{"compound": "gaseous AsH2(OH)", "system": "name: hydroxyarsine", "method": "G0W0@ωB97X-D3(BJ)//ωB97X-D3(BJ)", "remark": "not checked against measurements", "binding energy of occupied level 6, counted from the highest, with levels of like energy grouped [eV]": 20.7, "binding energy of occupied level 7, counted from the highest, with levels of like energy grouped [eV]": 31.2}